Si(100) 2×1 with both atoms of every dimer bearing one Br, etch step (*Si)2SiBr2 + Br(g) → (*Si)SiBr3 + *Si• (Br• breaking the Si-Si back bond; once the site has reacted with 1 Br2), 1.18 nm² supercell
functional: r2SCAN+rVV10
remark: not checked against measurements; includes the strain of a crowded layer; its electronic state is in doubt; one ligand starts as a bridge to another atom; other bonds change too; without the halogen atom's spin-orbit coupling
energy of adsorption before the reaction step (negative if bound): -0.43 eV

OH-functionalized amorphous SiO2 at 4.1 OH/nm², etch step (*O)2SiF2 + MeOH(g) → (*O)SiF2(OCH3) + *OH (MeOH breaking the Si-O back bond; once the site has reacted with 1 HF), fourfold-coordinated Si, initially 1.57/1.58 Å from its F neighbors and 1.59/1.61 Å from its O neighbors, 1.61 Å bond dissociates, 1.45 nm² simulation cell
functional: r2SCAN+rVV10
remark: not checked against measurements; one patch of a glass that a learned potential made; one site of one small amorphous model; the surface is metastable, as it has a lower form
energy change on adsorption of the intact reactant (negative if bound): -0.86 eV
E_rxn (product minus isolated reactants): -0.41 eV